## TiTaNb₃ in P-1, neutral vacant Ti site, supercell size: 30 atoms, reference: pure elements
r²SCAN results
defect formation energy: 2.96 eV